DFT (PBEsol) gives InBPAs (Pmm2, #25) an average DOS within approximately ±0.2 eV of the Fermi level of 0.101 states/eV per atom, a Hill-averaged shear modulus GH of 42.15 GPa, a Hill-averaged Young's modulus of 109.4 GPa, a polycrystalline Poisson's ratio ν (Hill average) of 0.297, an empirically predicted hardness HV of 6.365 GPa and a polycrystalline longitudinal sound velocity of 5.336 km s⁻¹.

DFT (r2SCAN) predicts that HfTaTi2Si4 (Pm, #6) has an average DOS within approximately ±0.2 eV of the Fermi level of 0.425 states/eV per atom.

WC gives hexagonal close-packed lutetium an average DOS within approximately ±0.2 eV of the Fermi level of 1.735 states/eV per atom and a mean carrier speed at the Fermi energy of 2.900 10⁵ m/s.

rSCAN predicts that Ru (ruthenium) (under biaxial strain of -0.8% in the (10-10) plane) has an average DOS within approximately ±0.2 eV of the Fermi level of 0.780 states/eV per atom and a mean carrier speed at the Fermi energy of 7.035 10⁵ m/s.

DFT-LDA predicts that MgNb3 (Pm-3n, #223) has an average DOS within approximately ±0.2 eV of the Fermi level of 1.508 states/eV per atom.

DFT-LDA gives SnReSe4 (P3m1) (at 1 GPa) an average DOS within approximately ±0.2 eV of the Fermi level of 0.574 states/eV per atom, a near-EF spin polarization of 34.20 % and a maximum site-projected spin moment of 0.647 μ_B.

DFT (PBE) predicts that KTiPBr2 (P-6m2, #187) (lattice parameters set to KHfPBr2 values) has an average DOS within approximately ±0.2 eV of the Fermi level of 0.245 states/eV per atom.

DFT (PBE) gives MnAu (Pm-3m) (remark: not the ground state) an average DOS within approximately ±0.2 eV of the Fermi level of 0.570 states/eV per atom, a mean carrier speed at the Fermi energy of 6.623 10⁵ m/s, a near-EF spin polarization of -45.69 % and a maximum site-projected spin moment of 3.932 μ_B. When MnAu (body-centred tetragonal, c/a < 1, P4/mmm) is measured, the ordered moment is 4.2 μB (for Mn).

MS2 predicts that NbN (niobium nitride) (P63mc, #186) has an average DOS within approximately ±0.2 eV of the Fermi level of 0.267 states/eV per atom and a mean carrier speed at the Fermi energy of 3.095 10⁵ m/s.

DFT (r2SCAN) gives Ge2PbC3 (P3m1, #156) an average DOS within approximately ±0.2 eV of the Fermi level of 0.143 states/eV per atom.

revPBE gives Rh2AuAg (P2/m, #10) (lattice parameters set to Pt2AuAg values) an average DOS within approximately ±0.2 eV of the Fermi level of 1.527 states/eV per atom, a mean carrier speed at the Fermi energy of 2.861 10⁵ m/s, a near-EF spin polarization of -23.11 % and a maximum site-projected spin moment of 0.338 μ_B.

DFT (r2SCAN) gives Ti4NbN5 (C2/m, #12) (under biaxial strain of +2% in the (010) plane) an average DOS within approximately ±0.2 eV of the Fermi level of 0.434 states/eV per atom, a strain energy Es of 13.09 meV per atom and an average in-plane stress (tensile positive) of 10.94 GPa.

DFT (PBE) predicts that NiAs-type aluminum arsenide (P63/mmc, #194) has an average DOS within approximately ±0.2 eV of the Fermi level of 0.200 states/eV per atom and a mean carrier speed at the Fermi energy of 6.849 10⁵ m/s.

DFT (PBEsol) predicts that Ru4Mo3 (R-3m) has an average DOS within approximately ±0.2 eV of the Fermi level of 1.200 states/eV per atom.

DFT (PBEsol) predicts that Sc4Te2Se (R-3m, #166) (under biaxial strain of -2% in the (0001) plane) has an average DOS within approximately ±0.2 eV of the Fermi level of 0.952 states/eV per atom, a strain energy Es of 5.661 meV per atom and an average in-plane stress (tensile positive) of -2.010 GPa.

DFT (PBEsol) predicts that Pt6GeSi2 (P-62m, #189) has an average DOS within approximately ±0.2 eV of the Fermi level of 0.205 states/eV per atom.

DFT (PBE) gives D023 zirconium trialuminide (under biaxial strain of +1.5% in the (001) plane) an average DOS within approximately ±0.2 eV of the Fermi level of 0.288 states/eV per atom, a strain energy Es of 6.010 meV per atom and an average in-plane stress (tensile positive) of 3.502 GPa.

DFT-LDA predicts that PtWSe4 (P2/m, #10) has an average DOS within approximately ±0.2 eV of the Fermi level of 0.544 states/eV per atom.

DFT (PBE) predicts that AgCd2FeTe4 (Cm, #8) has an average DOS within approximately ±0.2 eV of the Fermi level of 0.565 states/eV per atom, a near-EF spin polarization of -33.39 % and a maximum site-projected spin moment of 3.233 μ_B.

DFT (PBE) predicts that Ta2W2MoN5 (P3m1, #156) (remark: doubtful: the k-mesh, or the interpolation on it, may be too coarse) has an average DOS within approximately ±0.2 eV of the Fermi level of 0.395 states/eV per atom.

DFT-LDA gives In2B3As5 (Fmm2) (at 0.5 GPa) an average DOS within approximately ±0.2 eV of the Fermi level of 0.349 states/eV per atom.

DFT (r2SCAN) predicts that PtZnAl4 (I422, #97) has an average DOS within approximately ±0.2 eV of the Fermi level of 0.331 states/eV per atom.

WC predicts that Tl2Ga2SbBi3 (Pm, #6) (under biaxial strain of -1.2% in the (001) plane) has an average DOS within approximately ±0.2 eV of the Fermi level of 0.471 states/eV per atom.

DFT (PBEsol) gives ZrTaSi2 (Pmmm, #47) an average DOS within approximately ±0.2 eV of the Fermi level of 0.534 states/eV per atom.

AM05 gives MnPtIn (P63/mmc, #194) an average DOS within approximately ±0.2 eV of the Fermi level of 0.568 states/eV per atom, a near-EF spin polarization of -36.49 % and a maximum site-projected spin moment of 3.832 μ_B.

DFT (PBE) predicts that Pb4C3Ge (P3m1, #156) has an average DOS within approximately ±0.2 eV of the Fermi level of 0.310 states/eV per atom.

WC gives Ni2GeSi (Pmm2, #25) (under uniaxial strain of +1% in the [100] direction) an average DOS within approximately ±0.2 eV of the Fermi level of 0.311 states/eV per atom and a mean carrier speed at the Fermi energy of 5.903 10⁵ m/s.

PW91 gives WTiO4 (Cmmm) an average DOS within approximately ±0.2 eV of the Fermi level of 0.628 states/eV per atom.

DFT (PBE) gives Ta2Nb3C5 (R-3m, #166) an average DOS within approximately ±0.2 eV of the Fermi level of 0.356 states/eV per atom.

RPBE predicts that TaMnRuAl (F-43m, #216) has an average DOS within approximately ±0.2 eV of the Fermi level of 0.854 states/eV per atom, a mean carrier speed at the Fermi energy of 2.045 10⁵ m/s, a near-EF spin polarization of -89.50 % and a maximum site-projected spin moment of 0.998 μ_B.

DFT (PBEsol) predicts that HfTi2NiSi4 (Pm, #6) (under biaxial strain of -1% in the (010) plane) has an average DOS within approximately ±0.2 eV of the Fermi level of 0.529 states/eV per atom, a strain energy Es of 2.212 meV per atom and an average in-plane stress (tensile positive) of -2.397 GPa.

DFT (r2SCAN) predicts that κ-Co3AlC (Pm-3m, #221) (+4.5% shear deformation between [110] and [001]) (remark: doubtful) has an average DOS within approximately ±0.2 eV of the Fermi level of 0.496 states/eV per atom.